vdW-DF2 predicts that AlMe2Cl adsorbed on bare Cu(100) (coverage 0.99 per nm², intact) has a shortest Al_ads–Cu_surf bond distance of 2.71 Å.